DFT results

We ran HSE06 hybrid DFT on interstitial O near the interface of amorphous HfO2 on amorphous Al2O3 (1.5 Å into the amorphous Al2O3 from interface 1, bonded to 2 O at charge +2, bonded to 2 Al + 1 Hf at charge -2) (remark: one site in one model; a metastable level; the glass itself may hold the carrier; this method missed its lab check; includes rebonding) and found that its ε_vert(+2→+1) − E_VBM(a-HfO2) is 5.48 eV, its energy gained by relaxing the defect in charge state +1 from the geometry of charge state +2 is 5.38 eV and its ΔQ (+2/+1) is 6.0 amu^½ Å. When the Si_Hf-Y_Hf complex in monoclinic hafnium oxide in P2_1/c, monoclinic (charge 0, spin 1/2, about C1 symmetry, nucleus: O with 1 Si at 1.74 Å, 1 Hf at 2.24 Å and 1 Y at 2.77 Å, 2.13 Å from the atom with the most spin) is calculated with HSE06 hybrid DFT (remark: a lower, rearranged state exists), the integrated p spin density inside the atomic PAW sphere is 0.396 electrons. When one CO2 molecule in amorphous TiSi2O6 (at one cell's bottleneck, in a ring of 1 Ti, 7 Si and 8 O atoms, centred 1.98 Å from the nearest atom of the undisturbed glass, closest contact C to O 2.42 Å) is calculated with r2SCAN+rVV10 (remark: a learned potential made the glass; for the intact gas, which may also react with the glass), the jump length across the barrier is 3.8 Å, the Δr_max of the glass atoms (initial to final state of the jump) is 0.7 Å, the energy barrier for that single jump from its higher-energy side at coarser settings is 0.02 eV and the single-hop migration barrier from the deeper site (coarser settings) is 1.14 eV. When cyclo[CH(O)CHCHCHCH] adsorbed on Rh(100) is calculated with optB88-vdW//rev-vdW-DF2 (remark: the same calculation in rev-vdW-DF2 missed its lab check), the formation energy (gas-phase references: H2O, CH4, H2) is 4.20 eV. We ran DD-PBE0 on HSE06 geometries on Pt on Ga's site in zinc-blende GaAs in F-43m (charge 0, spin 3/2, about Td symmetry, nucleus: Ga with 4 As at 2.45 to 2.46 Å, 3.99 Å from the atom with the most spin, mean of 12 alike) (remark: the ground state is unsure; the isotropic part lacks core polarization) and found that its A_iso(⁶⁹Ga) is 19.9 MHz and its ⁶⁹Ga anisotropic hyperfine parameter b (A∥ = a + 2b) is 2.16 MHz. We ran rev-vdW-DF2 on dmap adsorbed on Al-terminated Ni2Al3(10-11) (dmap: 1-dimethylamino-2-propoxide) (remark: this method missed its lab check) and found that its formation energy w.r.t. CH4(g) + H2O(g) + NH3(g) + H2(g) is 1.88 eV. When the B_Be-V_Be complex in wurtzite beryllium oxide (lowest-energy configuration for each charge state) is calculated with HSE06 hybrid DFT (remark: its two charges lie on unlike sites or axes; not checked against measurements), the thermodynamic transition level ε(+1/0) relative to the valence band maximum at a hydrostatic volumetric strain of -1.5% is 1.203 eV, the thermodynamic transition level ε(+1/0) relative to the valence band maximum at a hydrostatic volumetric strain of +1.5% is 1.204 eV, the ε(+1/0) − E_VBM at -2% biaxial (001) strain is 1.260 eV, the ε(+1/0) − E_VBM at +2% biaxial (001) strain is 1.052 eV, the defect level E(+1/0) − E_v in the most stable orientation, uniaxially stressed along [100] to -1% strain is 1.242 eV and the defect level E(+1/0) − E_v in the most stable orientation, uniaxially stressed along [100] to +1% strain is 1.197 eV. When the recoil ejection of SiH from the surface of β-Si3N4(0001) with 6.0 Si–H bonds and 6.0 NH groups per nm² (entire SiH fragment knocked perpendicularly away from the surface, initially held by 3 Si–N bonds with its Si atom 1.16 Å lower than the highest atom, lateral cell area 1.50 nm², 0 K) is calculated with PBEsol on r2SCAN geometries (remark: not checked against measurements), the rigid separation energy of neutral SiH from the surface (no atoms relaxed) is 13.49 eV.